Simulation summary

m-phase Hf₀.₅Zr₀.₅O₂ (P21/c) containing lanthanum at 12.5% and tantalum at 12.5% of all cations, zero pressure, one Hf₁₂Zr₁₂La₄Ta₄O₆₄ SQS
functional: r²SCAN+rVV10
effective coordination number of Ta: 6.4
mean bond length of Ta: 2.044 Å
effective coordination number of O: 3.2
mean bond length of O: 2.137 Å

lutetium and tantalum co-doped tetragonal-phase Hf₀.₅Zr₀.₅O₂ (P42/nmc), at 12.5% and 12.5% of cation sites, respectively, zero pressure, one Hf₁₂Zr₁₂Lu₄Ta₄O₆₄ SQS
functional: r²SCAN+rVV10
effective coordination number of Ta: 4.9
mean bond length of Ta: 1.954 Å
effective coordination number of O: 3.2
mean bond length of O: 2.130 Å